## BiAuPd₂ [Fm3̄m, no. 225], (110) face, t_film = 4.6 Å
HISS results
remark: doubtful: it includes the strain energy of another functional's geometry
surface energy σ: 0.90 J m-2